Simulation summary

surface reaction AlBr₂Cl* → AlBrCl* + Br* on aluminum-terminated D023-ZrAl₃(110) | r2SCAN+rVV10//rev-vdW-DF2 (remark: the same calculation in rev-vdW-DF2 missed its lab check) | activation energy from the adsorbed reactant: 0.06 eV | E_TS − E(gas-phase reactant): -2.34 eV
added bromine atom in amorphous TiSi, mean across models, saddle point controlling the easiest unbounded migration path | DFT-r2SCAN (remark: a learned potential made the glass) | first-neighbour distance of Br: 2.42 Å | CN(Br): 6.3
oxidation of the Si-C bond of the cluster SiF₃-CH₂SiH₃, modelling SiC or SiCO, by aqueous CH₃COOOH, 3 addl. explicit H2O, 1 M etchant, alt. path (not lowest found), stepwise oxidation | ωB97M-V/SMD//B3LYP-D4 (remark: this method missed its lab check; probably too high, as this functional overestimates saddles with a long O-O bond) | ΔG‡ at 25 °C (maximum rise in G from the reactants or any prior minimum): 131.0 kJ/mol
a single Co adatom on Mo(110) with Pb in a quarter of its top layer | r2SCAN+rVV10 (remark: not checked against measurements; the adatom is metastable, as it's lower once it enters or rearranges the surface; the added element's arrangement is assumed) | adatom migration barrier for hopping in the most favorable direction: 0.967 eV
rhombohedral Bi₂Se₃ (R3̄m), Sr at the Bi position | DFT-HSE06 (remark: this method missed its lab check) | highest stable charge q: 0.00 e | lowest stable defect charge state: -1 e
Sb₂Te₃ (R3̄m), tetradymite structure, [0001] tension, transverse and shear stresses relaxed | r2SCAN+rVV10 | minimum phonon frequency over q-points commensurate with a small supercell at a tensile strain of 8.8% (excluding acoustic modes at Γ, imaginary given as negative): 0.81 THz
the reaction Ru(CH2C(CH)CH2)(CO)3* → Ru(CO)3* + CH2C(CH)CH2* on Al/Ru-terminated RuAl(110) | harmonic transition-state theory on rev-vdW-DF2 (remark: this method missed its lab check on barriers; a ligand is bound by another atom than usual; the barrier may be far too high, as the path may not begin at the reactant's lowest pose) | log10(k_f/s⁻¹) at 200 °C: 5.6 | log10(k_f/s⁻¹) at 300 °C: 6.9 | log10(k_f/s⁻¹) at 400 °C: 7.9
gaseous Si(SiH3)3, name: tris(silyl)silicon | binary-encounter-Bethe (BEB) theory on G0W0 levels//ωB97X-D3(BJ) (remark: this method missed its lab check) | peak electron-impact TICS: 18.4 Å²
vacuum-separated HfO₂ (111) slab containing 6 cation planes and constructed from the non-centrosymmetric orthorhombic structure (space group Pca2_1), polar axis c, 1 × (OH⁻ on +P face, H⁺ on −P face) per 45 Å² cell, 2 La on Hf sites and 1 O vacancy per cell, dopants in the outermost cation plane on the negative side | PBEsol on r2SCAN+rVV10 geometries (remark: the same calculation in r2SCAN+rVV10 missed its lab check; includes a lasting rearrangement of the host) | E_seg vs. slab center (negative favors segregation): -0.996 eV per La
Nb₃Al (Pm3̄n) | PBEsol on rescaled r2SCAN geometries (remark: not checked against measurements) | bulk ballistic conductance per unit area along [12̄1] at 300 K: 1.00 ×10¹⁵ S/m²
ferroelectric orthorhombic HfO₂, Zr at the Hf position adjacent to Y at the Hf position, charge +1, spin 1, about C1 symmetry, nucleus: Y with 7 O at 2.14 to 2.42 Å, part of the defect, 4.63 Å from the atom with the most spin | DFT-HSE06 (remark: the electron may be partly the host's own; the isotropic part lacks core polarization) | ⁸⁹Y principal hyperfine coupling constant (smallest in magnitude): 0.08 MHz | intermediate-magnitude principal component of A(⁸⁹Y): -0.90 MHz | largest-magnitude principal component of A(⁸⁹Y): -2.33 MHz
the reaction AlH(CH3)2Cl* → AlH(CH3)2* + Cl* on Al/Cu-terminated θ-CuAl2(101) | optB88-vdW//rev-vdW-DF2 (remark: the same calculation in rev-vdW-DF2 missed its lab check; a bond is so stretched that an adsorbate may be little more than its pieces) | activation energy from the adsorbed reactant: 0.27 eV
aqueous [WO2(C9H6NO)(OH)2]⁻, distorted octahedral, singlet, ligand bound by 1 phenolic O and 1 ring N; ligand, in any protonation state: 8-hydroxyquinolinate | ωB97M-V/SMD//B3LYP-D4 with no outer waters | W–ligand phenolic O Wiberg bond index: 0.42 | Wiberg index of the bond between tungsten and the ligand's endocyclic nitrogen: 0.23 | lowest W–oxo Wiberg bond index: 1.55 | W–O(oxo) Wiberg bond order (max.): 1.59 | WBO(W–OH): 0.69
amorphous Al2O3 on amorphous InGaZnO4, added S atom (bonded to 3 Al at 2.16 to 2.29 Å; 5.3 Å into the amorphous Al2O3 from the interface) at an O vacancy with added S (charge 0; 5.3 Å into the amorphous Al2O3 from the interface) in a stack | HSE06 ΔSCF (remark: atoms' shifts narrowly missed their lab check; one small model of the interface) | core-level S 2p3/2 binding energy (on a scale that puts the mean O 1s line of the amorphous Al2O3 at 531 eV, calibrated to one measured line of each element): 161.42 eV
wurtzite ZnO (P63mc), Mo on Zn's site, charge +3, spin 1/2, about Cs symmetry, nucleus: Mo with 5 O at 1.79 to 2.16 Å, part of the defect and with the most spin | PBEsol on HSE06 geometries (remark: transition-metal guests' couplings missed their lab check; the orbital term is left out, and may be large) | a_iso for molybdenum-95: 61.8 MHz | molybdenum-95 axial hyperfine coupling b (A∥ = a + 2b): 32.4 MHz
alpha-Al2O3 (R-3c), interstitial Ta, net spin 2 μB at charge -1 and 1 μB at charge -2, in a metastable form at charge -2 | DFT-r2SCAN (remark: one charge is never the lowest (negative U); the spin is unsure) | mass-weighted structural difference ΔQ = (Σ m_i ΔR_i²)^½ between charge states -1 and -2: 1.73 amu^½ Å | largest shift in atomic position between the relaxed -1 and -2 charge states: 0.14 Å
rock-salt ZnO with 12.5% Ga substitution and 6.25% compensating cation vacancies (both per cation site), stress-free, Zn₃₉Ga₆O₄₈ SQS supercell, one configuration | HSE06 on r2SCAN+rVV10 geometries (remark: the same calculation in r2SCAN+rVV10 missed its lab check) | total energy relative to the wurtzite structure: 176.1 meV per formula unit
reaction Ni(CH2CHCH2)(Cp)* → Ni(cyclo[CCHCHCHCH])(CH2CHCH2)* + H* on Al-terminated NiAl(100) | RPBE//rev-vdW-DF2 | activation energy from the adsorbed reactant: 1.18 eV | E_TS − E(gas-phase reactant): -0.74 eV
formation of SiH(OH)(CH₃)₂ and H₂ from SiH₂(CH₃)₂ and H₂O in aqueous solution, purely implicit solvation in pure water, undissociated molecules at 1 M | LC-ωPBE-D3(BJ)/SMD//B3LYP-D4 (remark: checked against only a few measurements) | G(products) − G(reactants) at 25 °C: -68.9 kJ/mol
AlN(0001) with ¾ ML of F (1 ML = one per top Al), etch step *AlF2 + *N + HF(g) + H2O(g) → *AlF2-F + *N-H + H2O(g) (HF splitting its H-F bond over AlF2 and N, with H2O as the proton's relay), 1.00 nm² supercell | rev-vdW-DF2//r2SCAN+rVV10 (remark: not checked against measurements; a barrierless path may exist; a higher saddle may lie on the way; a lower path may exist; other bonds change too; the polar slab has an unscreened field; the saddle covers only a later part of the step) | effective barrier (largest energy rise from an earlier to a later state along the pathway, including desorption): 3.69 eV
orthorhombic Hf0.5Zr0.5O2(100) on amorphous SiO2, Zr atom (bonded to 6 O at 2.04 to 2.26 Å; 2.3 Å from the defect's centre; 4.0 Å into the orthorhombic Hf0.5Zr0.5O2 from the interface) at an O vacancy (charge +2; 4.5 Å into the orthorhombic Hf0.5Zr0.5O2 from the interface) in a stack | PBEsol ΔSCF on HSE06 geometries (remark: atoms' shifts narrowly missed their lab check; one small model of the interface; the alloy is an ordered stand-in) | Zr 3d chemical shift relative to the same atom in the absence of the defect: 0.33 eV | initial-state part of the defect-induced Zr 3d BE shift (same atom, with vs. without the defect): 0.35 eV | final-state relaxation contribution to the Zr 3d BE shift vs. the same atom with no defect: -0.02 eV
W(CO)₆/Si₂H₆ thermal ALD of WSi₂ (W(CO)₆ dosed first) on Si-terminated t-WSi₂(112) (t = tetragonal), doses: 10 Pa for 2 s then 100 Pa for 10 s, with 5 s purges | a mean-field microkinetic model on r2SCAN+rVV10//rev-vdW-DF2 (worse than guessing on published processes) (remark: this model missed its lab check; growth from the precursor alone may be false; the model has no sink for the precursor's carbon, so any that stays limits growth; saturation is unsure, as dense layers rebuild the surface; unlimited, CVD-like growth from an endless supply of gas, with solid C favoured; not yet steady) | net Si GPC at 400 °C: 27 atoms/nm² | net W GPC at 400 °C: 13 atoms/nm²
exit-channel complex of the protolysis TiHBr₃(g) + H₂(g) → TiH₂Br₂(g) + HBr(g), singlet state | PW6B95-D3(BJ)//ωB97X-D3(BJ) (remark: not checked against measurements) | enthalpy relative to the separated reactants at 298 K: 164.9 kJ/mol
a-InGaO (In:Ga = 1:5), O atom (bonded to 3 Ga; 2.97 Å from the defect) at an O vacancy with one H 2.8 Å away (charge -1; as H on metal; the missing O was bonded to 3 Ga; the metals nearest to the vacant site are Ga at 1.5 Å, Ga at 1.7 Å, Ga at 2.2 Å, Ga at 3.2 Å and Ga at 3.3 Å) | DFT-r2SCAN (remark: not checked against measurements; a learned potential made the glass; metals trap two of the electrons, and in HSE06 such forms are almost never as stable as charge +1; without the cell's charged background, about 0.2 eV higher per unit of positive charge; with the core hole its sign may differ) | initial-state contribution to the O 1s binding energy shift from the average over O atoms in the defect-free film: -0.23 eV | O 1s binding energy shift without final-state effects, relative to the same atom in the absence of the defect: -0.10 eV